First-principles data

| Formula | System | Method | Remark | Result |
|---|---|---|---|---|
| the reaction Cu(cod)* + O* → Cu* + cyclo[CH(O)CH2CH2CHCHCH2CH2CH]* on Cu(111) | cod: 1,5-cyclooctadiene | optB88-vdW//rev-vdW-DF2 | this method puts whole depositions too far uphill | reaction energy at infinite separation of the adsorbed species 0.86 eV |
| P-doped amorphous SiO2 (PSG) with eight Si atoms for every P atom (simulation cell Si32P4O74) | reaction Si-O + HBr → Si-Br + H-O of one molecule with one Si-O bond, mean over 3 typical bonds | r2SCAN on r2SCAN+rVV10 geometries | barely checked against measurements; the glass is a bond-switching model; probably about 0.2 eV too low, to judge by coupled cluster on molecules; at some sites the attacked bond doesn't fully break | energy of the activated complex relative to the free gas and the bare glass 2.19 eV; activation energy E_a from the lowest-energy pre-reaction state at the bond 1.73 eV |
| the aqueous cleavage of the Si-O bond of Si(OSiH3)2F-OSiH3 (a cluster model of SiO2) by water | 3 further explicit waters, in pure water, associative path | ωB97M-V/SMD//B3LYP-D4 | this method missed its lab check | relative Gibbs energy of TS4 (Si-O bond breaking, 25 °C, separated reactants set to zero) 52.1 kJ/mol; relative free energy of the product complex (PC) at 25 °C, with the sum of the isolated reactants set to zero 29.3 kJ/mol |
| gaseous NbI | name: niobium monoiodide | binary-encounter-Bethe (BEB) theory on Hartree-Fock orbitals with an ωB97M-V threshold | not checked against measurements; Hartree-Fock's electronic state may differ from DFT's | Maxwellian-averaged ionization rate coefficient at an electron temperature of 2 eV 1.3e-15 m³/s; Maxwellian-averaged ionization rate coefficient at an electron temperature of 3 eV 7.3e-15 m³/s; Maxwellian-averaged ionization rate coefficient at an electron temperature of 5 eV 3.3e-14 m³/s; Maxwellian-averaged ionization rate coefficient at an electron temperature of 10 eV 1.2e-13 m³/s |